DFT results

α-quartz SiO2(0001) carrying 9.7 F per nm², etch step (*O)2SiF2 + Cl(g) → (*O)SiClF2 + *O• (Cl• breaking the Si-O back bond, from the Si side), 1.44 nm² cell / r2SCAN+rVV10 (remark: this method missed its lab check on barriers; semilocal DFT tends to lower or remove radicals' barriers) / activation energy from the adsorbed state: 1.40 eV / transition-state energy relative to the final state, ETS − EFS: 0.21 eV / max_(i<j) (Ej − Ei) along the reaction path: 1.40 eV